crystal, space group, case, functional, density of states within about 0.4 eV of the Fermi energy [states/eV per atom]
Co₃MoW₂, Pmm2, "neutral Mo on the W site (next to 9 Co, 1 Mo and 2 W), periodic cell with 36 atoms", DFT (r2SCAN), 1.102
RhTi₃Hf₂, R-3m, "neutral Ti monovacancy, periodic cell with 24 atoms", DFT (PBEsol), 1.244